{"compound": "AlB2-type ZrB2", "system": "gold substituting for zirconium (Au_Zr), 1 in 8", "method": "SevenNet-l3i5 (machine-learned potential)", "ΔE_sub [eV]": 5.49}
{"compound": "MgGeAs2", "space_group": "I-42d", "system": "Ag substituting for Mg, 1 in 10", "method": "hybrid DFT (HSE06)", "remark": "doubtful: it includes the strain energy of another functional's geometry", "ΔE_sub [eV]": 2.18}
{"compound": "Mo2SSeTe2", "space_group": "P1", "system": "iodine substituting for selenium (I_Se), 1 in 6", "method": "DFT (LDA)", "remark": "doubtful: it includes the strain energy of another functional's geometry", "ΔE_sub [eV]": 1.44}
{"compound": "Pt2Ge", "space_group": "I4/mmm", "system": "aluminum substituting for germanium (Al_Ge), 1 in 8", "method": "SCAN+rVV10", "remark": "doubtful: it includes the strain energy of another functional's geometry", "ΔE_sub [eV]": -1.46}
{"compound": "La2AuCu2", "space_group": "P4/mbm", "system": "cadmium substituting for copper (Cd_Cu), 1 in 12", "method": "MACE-MPA-0 (machine-learned potential)", "ΔE_sub [eV]": 0.36}
{"compound": "Cd2ZnSe3", "space_group": "P31m", "system": "sulfur substituting for selenium (S_Se) (next to 3 Cd and 1 Zn), 1 in 18", "method": "DFT (r2SCAN)", "ΔE_sub [eV]": -0.21}
{"compound": "Cd3SSe2", "space_group": "P3m1", "system": "gallium substituting for cadmium (Ga_Cd) (site 3 of 6), 1 in 18", "method": "DFT (r2SCAN)", "ΔE_sub [eV]": 1.00}
{"compound": "L12 TaRh3", "space_group": "Pm-3m", "system": "Nb substituting for Rh, 1 in 24", "method": "hybrid DFT (HSE06)", "remark": "doubtful: it includes the strain energy of another functional's geometry", "ΔE_sub [eV]": 1.09}
{"compound": "Ag2SnTe3", "space_group": "Cc", "system": "sulfur substituting for tellurium (S_Te) (site 3 of 3), 1 in 18", "method": "DFT (r2SCAN)", "ΔE_sub [eV]": -0.22}
{"compound": "NbVO5", "space_group": "Pnma", "system": "magnesium substituting for vanadium (Mg_V), 1 in 4", "method": "DFT (PBEsol)", "ΔE_sub [eV]": 7.30}
{"compound": "Pt2CuZn", "space_group": "P4/mmm", "system": "Li substituting for Cu, 1 in 8", "method": "DFT (r2SCAN)", "ΔE_sub [eV]": -0.85}
{"compound": "In5Ga2P7", "space_group": "P1", "system": "lead substituting for indium (Pb_In) (site 3 of 5), 1 in 10", "method": "hybrid DFT (HSE06)", "remark": "doubtful: it includes the strain energy of another functional's geometry", "ΔE_sub [eV]": 1.91}
{"compound": "BaZnPb", "space_group": "P63/mmc", "system": "Cd substituting for Zn, 1 in 8", "method": "PET-OMat-S (machine-learned potential)", "ΔE_sub [eV]": -0.05}
{"compound": "chalcopyrite AgInS2", "space_group": "I-42d", "system": "ruthenium substituting for indium (Ru_In), 1 in 8", "method": "mBEEF", "remark": "doubtful: it includes the strain energy of another functional's geometry", "ΔE_sub [eV]": 2.77}
{"compound": "Mg2SiO4", "space_group": "P-3m1", "system": "B substituting for Si, 1 in 6", "method": "hybrid DFT (HSE06)", "remark": "doubtful: it includes the strain energy of another functional's geometry", "ΔE_sub [eV]": 4.35}
{"compound": "TiV5Pd2", "space_group": "P-4m2", "system": "tantalum substituting for titanium (Ta_Ti), 1 in 4", "method": "SevenNet-0 (machine-learned potential)", "ΔE_sub [eV]": 0.52}
{"compound": "W2AgCuAl8", "space_group": "P312", "system": "tantalum substituting for tungsten (Ta_W) (next to 9 Al and 3 Cu), 1 in 6", "method": "r2SCAN-L", "remark": "doubtful: it includes the strain energy of another functional's geometry", "ΔE_sub [eV]": -0.22}
{"compound": "BaCaAu2", "space_group": "P4/mmm", "system": "zirconium substituting for calcium (Zr_Ca), 1 in 8", "method": "r2SCAN+SOC", "ΔE_sub [eV]": 0.76}
{"compound": "UNi4Zn", "space_group": "F-43m", "system": "lutetium substituting for uranium (Lu_U), 1 in 4", "method": "r2SCAN-L", "remark": "doubtful: it includes the strain energy of another functional's geometry", "ΔE_sub [eV]": -0.90}
{"compound": "Hf6RhSn2", "space_group": "P-62m", "system": "niobium substituting for hafnium (Nb_Hf) (13-fold site), 1 in 18", "method": "r2SCAN+rVV10", "ΔE_sub [eV]": 0.46}
{"compound": "V7Ir", "space_group": "I4/mmm", "system": "molybdenum substituting for vanadium (Mo_V) (site 2 of 3), 1 in 28", "method": "MACE-MPA-0 (machine-learned potential)", "ΔE_sub [eV]": -0.13}
{"compound": "Sr6In2NF", "space_group": "Fm-3m", "system": "gallium substituting for indium (Ga_In), 1 in 8", "method": "DFT (r2SCAN)", "ΔE_sub [eV]": 0.55}
{"compound": "YPd5Al", "space_group": "P4/mmm", "system": "Ni substituting for Pd (12-fold site), 1 in 20", "method": "optPBE-vdW", "remark": "doubtful: it includes the strain energy of another functional's geometry", "ΔE_sub [eV]": 0.99}
{"compound": "Y2Pd6P3", "space_group": "P31m", "system": "hafnium substituting for yttrium (Hf_Y), 1 in 6", "method": "DFT (PBEsol)", "ΔE_sub [eV]": 1.62}
{"compound": "Sc4NS", "space_group": "C2/m", "system": "P substituting for S, 1 in 6", "method": "DFT (PBEsol)", "ΔE_sub [eV]": 1.10}
{"compound": "α-Sn", "space_group": "Fd-3m", "system": "Rh substituting for Sn, 1 in 32", "method": "hybrid DFT (HSE06)", "ΔE_sub [eV]": 0.96}
{"compound": "SrAl2P2", "space_group": "P63/mmc", "system": "Si substituting for Al, 1 in 12", "method": "DFT (r2SCAN)", "ΔE_sub [eV]": 1.47}
{"compound": "ZnO", "system": "sodium substituting for zinc (Na_Zn), 1 in 18", "method": "hybrid DFT (HSE06)", "remark": "doubtful: it includes the strain energy of another functional's geometry", "ΔE_sub [eV]": 2.66}
{"compound": "Cd2Zn3S2Te3", "space_group": "Cm", "system": "indium substituting for cadmium (In_Cd) (next to 4 Te), 1 in 6", "method": "DFT (PBEsol)", "remark": "doubtful", "ΔE_sub [eV]": 0.77}
{"compound": "MgIn2HfO6", "space_group": "R3", "system": "silicon substituting for indium (Si_In) (site 1 of 2), 1 in 8", "method": "PET-OMAD-S+D3(BJ) (machine-learned potential)", "ΔE_sub [eV]": -1.94}
{"compound": "Au3O4", "space_group": "P2_1/c", "system": "silver substituting for gold (Ag_Au) (site 2 of 2), 1 in 12", "method": "DFT (PBEsol)", "ΔE_sub [eV]": -0.56}
{"compound": "SnSiGe2", "space_group": "P3m1", "system": "bismuth substituting for tin (Bi_Sn) (site 1 of 4), 1 in 12", "method": "DFT (LDA)", "remark": "doubtful: it includes the strain energy of another functional's geometry", "ΔE_sub [eV]": 1.07}